DFT results

formula  symmetry  case  functional  remark  result
cubic Mo-Zn compound MoZn7  No. 225  -  rev-vdW-DF2  not checked against measurements  heat of formation at 298 K from harmonic phonons -0.010 eV atom⁻¹
Si dangling bond back-bonded to three Si atoms near the Si2N2O/Si(001) interface  -  1.0 Å into the Si from interface 2, total charge 0, reaction: Si-H + HF → Si-F + H2  HISS  one path at one site in one model; the bonds that change differ from those named; not checked against measurements  energy of the reaction's starting structure, taking the isolated uncharged passivated site plus HF in vacuum as zero 0.64 eV; energy of the activated complex (ref. charge-neutral passivated site alone and free HF) 2.36 eV; energy of the final state with respect to the neutral passivated site alone and a free HF molecule 0.10 eV; reaction energy at infinite separation of reactants and products -0.67 eV
Mg solute at the (10-12)[1-210] symmetrical tilt grain boundary in hcp Ru  -  one solute atom per 0.69 nm²  r2SCAN  not checked against measurements  solute segregation energy at the as-cleaved fracture surface, no redistribution to more stable sites, relative to a substitutional site in bulk Ru (negative means attraction to the surface) -0.95 eV
bare silver (111) facet  -  etch step HCl(g) → Cl (on 3 Ag) + H (on 3 Ag) (HCl breaking its H-Cl bond), 1.15 nm² cell  transition-state theory on RPBE//r2SCAN+rVV10  not checked against measurements  common logarithm of the reaction frequency per free site in s⁻¹ at 25 °C, gas supplied at 1 Torr -9.1; common logarithm of the reaction frequency per free site in s⁻¹ at 250 °C, gas supplied at 1 Torr -3.5; common logarithm of the reaction frequency per free site in s⁻¹ at 600 °C, gas supplied at 1 Torr -0.4
gas-phase MoF4Cl2 fragmenting into MoF3Cl2 and atomic fluorine  -  -  CCSD(T)//ωB97X-D3(BJ)  not checked against measurements; some of this molecule's thresholds have a large triples correction  dissociation energy at 0 K 3.22 eV
InGaZnO4  P2/m  vacancy of In next to interstitial H, with its cations ordered, in its lowest form at each charge  HSEsol  the supercell may bias an open shell's anisotropy; not checked against measurements  lowest principal value of the force dipole tensor at defect charge q = -1, Fermi level at the top of the valence band (positive when it dilates the crystal) -2.3 eV; P2 (principal elastic dipole components ordered P1 ≤ P2 ≤ P3, positive = expansive), q = -1, EF = E_VBM 2.4 eV; highest principal component of the elastic dipole tensor, P_max (charge state -1, Fermi level at the valence band maximum, positive for expansion of the host) 2.4 eV
amorphous In-Ga-Zn oxide (In:Ga:Zn = 4:2:3)  -  Ga atom (neighbours O at 1.81, 1.83 and 1.85 Å; H at 1.64 Å; nearest metal Ga at 2.99 Å; 1.63 Å from the defect) at an O vacancy holding one H (charge +1; as H on metal; the missing O was bonded to 2 In and 1 Ga; nearest metals Ga at 1.6 Å, In at 2.1 Å, In at 2.9 Å, In at 3.1 Å and Ga at 3.2 Å)  HSE06 on r2SCAN geometries  such values missed their lab check; a learned potential made the glass  NQCC C_Q for Ga-71 13.1 MHz; EFG tensor asymmetry 0.28
the reaction CH3CHCH2* → CH3CHCH* + H* on Si-terminated C54-TiSi2(111)  -  -  optB88-vdW//rev-vdW-DF2  the same calculation in rev-vdW-DF2 missed its lab check  energy barrier for the surface reaction from the adsorbed initial state 0.81 eV; TS energy vs. gas-phase reactant 0.07 eV